Simulation summary

We ran HISS on Fe_Hf in monoclinic HfO₂ (total magnetic moment 6 μB for q = +2 and 5 μB for q = +1) (remark: the same atoms are lower as another defect; the spin is unsure) and found that its mass-weighted displacement ΔQ between charge states +2 and +1 is 3.26 amu^½ Å and its maximum displacement of any atom between the q = +2 and q = +1 geometries is 0.14 Å.